Simulation summary

an O vacancy with added 2 F near the interface of orthorhombic Hf0.5Zr0.5O2(100) on amorphous Al2O3 (0.0 Å into the amorphous Al2O3 from interface 1) was studied in TASK (remark: one site in one model; the same calculation in HSE06 missed its lab check), where its transition level above valence band of orthorhombic Hf0.5Zr0.5O2 (0/-2) equals 4.98 eV.
Within TASK, interstitial O near the interface of orthorhombic Hf0.5Zr0.5O2(100) on amorphous SiO2 (0.8 Å into the amorphous SiO2 from interface 2, bonded to 1 O + 1 Si at charge +2, bonded to 1 Hf + 2 Si at charge -2) (remark: one site in one model; a metastable level in HSE06; not converged with the cell's size; the same calculation in HSE06 missed its lab check) is found to have a transition level above valence band of orthorhombic Hf0.5Zr0.5O2 (-1/-2) of 1.72 eV.